Calculated properties

Crystal, Symmetry, Theory, Volumetric mass density [g/cm^3]
Ca3Hg, "Pnma, #62", r²SCAN, 3.77